Computed values

| Compound | Space group | System | Method | Remark | Result | measured |
|---|---|---|---|---|---|---|
| chalcopyrite copper indium diselenide | - | -3% uniaxial deformation along [001] | r2SCAN meta-GGA | - | calculated Eg 0.0 eV | unstrained CuInSe2 (chalcopyrite, I-42d): band gap 1.02 eV |
| ordered GaP0.6As0.4 | No. 160 | - | PET-MAD-S 1.6 (machine-learned potential) | - | ΔEf -0.5 eV per atom | - |
| PdAuSn8 | C222 | - | DFT (PBE) | - | V/N 26 Å³ per atom | - |
| ZrSn4S10 | P-3m1 | - | PBE+D3(BJ) | without LO-TO splitting | ω_max(Γ) 354 cm⁻¹ | - |
| BaHfInSi2 | No. 65 | pressure: 1.5 GPa | r2SCAN meta-GGA | - | calculated Eg 0.0 eV | - |
| NaFeBr4 | P4/mmm | - | r2SCAN meta-GGA | - | density ρ 3.161 g/cc; mean nearest-neighbor separation 2.743 Å; unit-cell edge length a 5.011 Å; unit cell dimension c 8.335 Å; mean Na-site bond distance (CN = 8) 3.909 Å | - |
| Ag2Cl6LiSc | No. 225 | pressure: 6 GPa | DFT (PBE) | - | harmonic average of the effective mass of holes over crystal directions 1.212 m₀ | - |
| WZ aluminum arsenide | - | - | GW (G0W0@PBE) | - | calculated Eg 2.4 eV | AlAs (F-43m): band gap 2.16 eV (298 K) |